Formula; Space group; Functional; Remark; Hole eff. mass (directional harmonic avg.) [m0]
ordered Hf0.25Zr0.25Ti0.5O2; C222; r2SCAN; doubtful; 2.624